{"compound": "SiO2(101) (α-cristobalite, 4.9 single silanols/nm²)", "system": "band of the torsion of OH bonded to Mo (mixed with the bend of OH bonded to Mo; the higher in wavenumber of 2 such; one mode per cell) at the reacting site after the step O-MoCl3(OH)* + H2O → O-MoCl2(OH)2* + HCl (earlier: MoCl5 binds at O-H and loses Cl as HCl, then H2O replaces the grafted group's Cl with OH, releasing HCl), simulation cell of 1.6 nm²", "method": "DFT (PBEsol)", "remark": "such values missed their lab check in r2SCAN+rVV10; the product may have lower forms; less sure, as it couples to atoms that were held", "harmonic vibrational wavenumber ν̃ [cm^-1]": 879}